Calculated properties

- loss of one H atom from adsorbed CH3CHCHC(CH3)O to the Mo(110) surface, leaving CH3CCHC(CH3)O* and H*: r2SCAN+rVV10//rev-vdW-DF2 (remark: not checked against measurements) energy of reaction with all species adsorbed separately -0.81 eV
- reaction Ti(CH3)Cl3* + SiH3* → Ti(CH3)Cl2* + SiH3Cl* on Si-terminated C49-TiSi2(021) (axes a < c < b): optB88-vdW//rev-vdW-DF2 (remark: this method puts whole depositions too far uphill; the surface itself rearranges) energy of reaction with all species adsorbed separately -0.04 eV
- the reaction Ir(CH2CHCH)(CO)3* → Ir(CO)3* + CH2CHCH* on Ir(211): optB88-vdW//rev-vdW-DF2 (remark: this method puts whole depositions too far uphill) energy of reaction with all species adsorbed separately -1.46 eV
- Al(N(CH3)2)2Cl* → Al(N(CH3)2)Cl* + N(CH3)2* on the Al-terminated Al3Ta(110) surface: r2SCAN+rVV10//rev-vdW-DF2 (remark: this method puts whole depositions too far uphill) energy of reaction with all species adsorbed separately 0.46 eV
- clean Ru(0001) surface, reaction CoCp2 → Co(C5H5)* + C5H5* (CoCp2 = bis(cyclopentadienyl)cobalt), 1.01 nm² cell: RPBE//r2SCAN+rVV10 (remark: not checked against measurements) reaction energy from the separated reactants to the adsorbed products -1.79 eV
- loss of one H atom from adsorbed CH2 to the Co(0001) surface, leaving CH* and H*: RPBE//rev-vdW-DF2 (remark: not checked against measurements) energy of reaction with all species adsorbed separately -0.31 eV
- clean W(110) surface, reaction HfCp(OMe)3 → HfC8H12O3* + H* + H* (in which further bonds part too; HfCp(OMe)3 = (cyclopentadienyl)trimethoxohafnium), 1.13 nm² cell: r2SCAN+rVV10 (remark: not checked against measurements; other bonds change too) reaction energy from the separated reactants to the adsorbed products -6.22 eV
- reaction IrCp(CO)2* → Ir(CO)2* + (Cp)* on Si-terminated IrSi(011) (axes b < a < c): RPBE//rev-vdW-DF2 (remark: this method puts whole depositions too far uphill) energy of reaction with all species adsorbed separately -1.27 eV
- HfO2 glass, reaction Hf-O + HCl → Hf-Cl + H-O of one molecule with one Hf-O bond, at one 2.1 Å bond picked as typical, with the attacked Hf bonded to 7 O, and the leaving O to 3 Hf at angles of 110° and 118° to the bond: r2SCAN on r2SCAN+rVV10 geometries (remark: the same calculation in r2SCAN+rVV10 missed its lab check on reaction energies; a learned potential made the glass; other bonds change too; the search is unsure in glasses with a metal; the molecule falls apart with no barrier; the attacked bond doesn't fully break) E(product) − E(empty glass) − E(free molecule) 1.92 eV
- scission of surface-bound Ir(CH2CHCH2)(CO)2 into surface-bound Ir(CO)2 and CH2CHCH2 on the Al/Ir termination of IrAl(110): rev-vdW-DF2 (remark: this method puts whole depositions too far uphill) energy of reaction with all species adsorbed separately -0.08 eV
- the reaction CH3C(O)2N* → CH3C(O)O* + N* on Cu(111): optB88-vdW//rev-vdW-DF2 (remark: not checked against measurements) energy of reaction with all species adsorbed separately -0.89 eV
- TiN(100) (clean surface), reaction [C4H9O3P]H* + RuO4 → [C4H9O3P]ORuO2(OH)* at a full inhibitor layer of butylphosphonic acid (bound by BuPO3H2 → PC4H10O3* + ½ H2; 5.6 per nm²), 1.78 nm² cell: optB88-vdW//r2SCAN+rVV10 (remark: not checked against measurements; its electronic state is in doubt) reaction energy from the separated reactants to the adsorbed products -1.35 eV
- loss of one H atom from adsorbed CH3O to the Pt(111) surface, leaving HCHO* and H*: r2SCAN+rVV10//rev-vdW-DF2 (remark: not checked against measurements) energy of reaction with all species adsorbed separately -0.46 eV
- 4H-SiC(0001), with one OH on each top Si atom, reaction OH* + BuSH → SBu* + H2O (BuSH = butanethiol), 0.98 nm² cell: ωB97M-V//r2SCAN+rVV10 (remark: not checked against measurements; on the hexagonally stacked one of this polytype's two terraces) reaction energy from the separated reactants to the adsorbed products 0.54 eV, overall energy change of reaction from isolated reactants to isolated products 0.84 eV, desorption energy of the gaseous by-product 0.31 eV
- elementary step SiH2Cl2* → SiH2Cl* + Cl* at the Ni/Si-terminated (111) surface of NiSi: r2SCAN+rVV10//rev-vdW-DF2 (remark: not checked against measurements) energy of reaction with all species adsorbed separately -1.51 eV
- amorphous SiO2 surface bearing 4.1 OH groups per nm², reaction OH* + triazole → C2H2N3* + H2O (triazole = 1,2,4-triazole), 1.45 nm² cell: r2SCAN+rVV10 (remark: not checked against measurements; one patch of a glass that a learned potential made; the slab has a lower form) reaction energy from the separated reactants to the adsorbed products -0.23 eV, overall energy change of reaction from isolated reactants to isolated products 0.50 eV, ΔE, separated reactants → separated products, annealed surface 0.29 eV, desorption energy of the gaseous by-product 0.73 eV
- the reaction SiBr3N(CH3)2* → SiBr2N(CH3)2* + Br* on Si-terminated TaSi2(10-12): rev-vdW-DF2 (remark: not checked against measurements) energy of reaction with all species adsorbed separately -1.61 eV
- elementary step CH3CH(CH2)CH3* → CH3C(CH2)CH3* + H* at the Al/Ni-terminated (110) surface of NiAl: rev-vdW-DF2 (remark: not checked against measurements) energy of reaction with all species adsorbed separately -0.07 eV
- bare Rh(111), reaction B2H6 → H* + B2H5* (dissociative adsorption), 0.99 nm² cell: r2SCAN+rVV10 (remark: not checked against measurements; other bonds change too; r2SCAN+rVV10's magnetism here may be an artefact) energy of the product relative to the separated reactants -1.99 eV
- reaction B2* → 2 B* on Ni-terminated δ-Ni2Si(100) (axes b < a < c): RPBE//rev-vdW-DF2 (remark: not checked against measurements) energy of reaction with all species adsorbed separately 0.13 eV
- reaction SiN(CH3)2* + H* → HN(CH3)2* + Si* on Si-terminated MnP-type RhSi(011) (axes b < a < c): r2SCAN+rVV10//rev-vdW-DF2 (remark: not checked against measurements) energy of reaction with all species adsorbed separately -0.34 eV
- Cl/Si(100)-(2×1) at one Cl per dimer atom, reaction Cl* + Si2H6 → SiH3* + SiH3Cl, 1.18 nm² cell: ωB97M-V//r2SCAN+rVV10 (remark: not checked against measurements) overall energy change of reaction from isolated reactants to isolated products -0.37 eV
- otherwise hydrogen-covered silicon (001)-(2×1) surface, reaction PH2* + H* → PH* + H2(g) (elimination from an adsorbed fragment; the group's H leaves with the other site's H) at the two atoms of one dimer (Ge-PH2 and Ge-H), 2.36 nm² cell: RPBE//r2SCAN+rVV10 (remark: not checked against measurements; its electronic state is in doubt; the path's product lies well above the lowest) reaction energy to the separated products 1.84 eV, desorption energy of the gaseous product -0.02 eV
- OH* → H* + O* on Co/Si-terminated CoSi(100): r2SCAN+rVV10//rev-vdW-DF2 (remark: not checked against measurements; the energy of spin polarization is rev-vdW-DF2's; the slab's lower magnetic state isn't used) energy of reaction with all species adsorbed separately 0.24 eV